1. NaYMnO₄ [Pbcm]: r²SCAN (remark: the magnetic order is undecided) net magnetization 0.43 μB/atom
2. Ca₃V₂H₄Si₂O₈ [P1̄]: r²SCAN cell volume per atom 11.7 Å³ per atom